{"compound": "calcium tin oxide Ca2SnO4", "space_group": "Pbam, orthorhombic", "system": "under an applied pressure of 9 GPa", "method": "r²SCAN", "min. optical phonon freq. at Γ (imag. as negative) [1/cm]": 112.5, "mean clamped-ion dielectric constant": 3.660, "directionally averaged long-wavelength refractive index": 1.913}